Computed values

HSE06 hybrid DFT predicts that an O vacancy with 2 N in place of 2 O beside it near the interface of amorphous HfO$_{2}$ on amorphous In$_{2}$O$_{3}$ (a-HfO$_{2}$ side of interface 1, d = 1.0 Å) (remark: one site in one model; shallow levels aren't counted; involves a charge at which two N have bonded as N2 or its anion; the defect moves or rebonds away from this site; its depth differs with its charge) has a stable charge across the gap of amorphous In2O3 of 6 e.